Computed values

When Al(hfac)I2 adsorbed on Al/Cu-terminated θ-CuAl2(101) (hfac: hexafluoroacetylacetonate) is calculated with r2SCAN+rVV10//rev-vdW-DF2 (remark: the same calculation in rev-vdW-DF2 missed its lab check on binding energies; some starts fell apart, so it may be short-lived), the Gibbs adsorption energy within the harmonic approximation at 200 °C and 10 Pa is -0.61 eV, the Gibbs adsorption energy within the harmonic approximation at 300 °C and 10 Pa is -0.30 eV and the Gibbs adsorption energy within the harmonic approximation at 400 °C and 10 Pa is 0.00 eV.

When adsorbed MoO₂Br₂ on the Mo–Si-terminated t-MoSi₂(110) surface (t = tetragonal) is calculated with optB88-vdW//rev-vdW-DF2 (remark: the same calculation in rev-vdW-DF2 missed its lab check on binding energies), the Gibbs adsorption energy within the harmonic approximation at 200 °C and 10 Pa is -2.51 eV, the Gibbs adsorption energy within the harmonic approximation at 300 °C and 10 Pa is -2.21 eV and the Gibbs adsorption energy within the harmonic approximation at 400 °C and 10 Pa is -1.92 eV.

When Al(CH₃)Cl₂ adsorbed on Al/Cu-terminated η2-CuAl (001) (b < c < a axis convention) is calculated with optB88-vdW//rev-vdW-DF2 (remark: the same calculation in rev-vdW-DF2 missed its lab check on binding energies), the Gibbs adsorption energy within the harmonic approximation at 200 °C and 10 Pa is -0.79 eV, the Gibbs adsorption energy within the harmonic approximation at 300 °C and 10 Pa is -0.52 eV and the Gibbs adsorption energy within the harmonic approximation at 400 °C and 10 Pa is -0.26 eV.

We ran optB88-vdW//rev-vdW-DF2 on cyclo[C(CH₂)CHCHCHCH] on D0₂₃ ZrAl₃(110) with Al termination (remark: the same calculation in rev-vdW-DF2 missed its lab check on binding energies) and found that its Gibbs adsorption energy within the harmonic approximation at 200 °C and 10 Pa is -0.68 eV, its Gibbs adsorption energy within the harmonic approximation at 300 °C and 10 Pa is -0.42 eV and its Gibbs adsorption energy within the harmonic approximation at 400 °C and 10 Pa is -0.16 eV.

When Ni(dmap)2 adsorbed on Al-terminated Ni2Al3(10-11) (dmap: 1-dimethylamino-2-propoxide) is calculated with r2SCAN+rVV10//rev-vdW-DF2 (remark: the same calculation in rev-vdW-DF2 missed its lab check on binding energies), the Gibbs adsorption energy within the harmonic approximation at 200 °C and 10 Pa is -4.00 eV, the Gibbs adsorption energy within the harmonic approximation at 300 °C and 10 Pa is -3.70 eV and the Gibbs adsorption energy within the harmonic approximation at 400 °C and 10 Pa is -3.40 eV.

We ran RPBE//rev-vdW-DF2 on NH₃ adsorbed on the Al/Ru termination of RuAl(110) (remark: the same calculation in rev-vdW-DF2 missed its lab check on binding energies) and found that its Gibbs adsorption energy within the harmonic approximation at 200 °C and 10 Pa is 0.50 eV, its Gibbs adsorption energy within the harmonic approximation at 300 °C and 10 Pa is 0.71 eV and its Gibbs adsorption energy within the harmonic approximation at 400 °C and 10 Pa is 0.92 eV.

When BF3 adsorbed on Ir(100) is calculated with optB88-vdW//rev-vdW-DF2 (remark: the same calculation in rev-vdW-DF2 missed its lab check on binding energies), the Gibbs adsorption energy within the harmonic approximation at 200 °C and 10 Pa is 0.77 eV, the Gibbs adsorption energy within the harmonic approximation at 300 °C and 10 Pa is 0.97 eV and the Gibbs adsorption energy within the harmonic approximation at 400 °C and 10 Pa is 1.16 eV.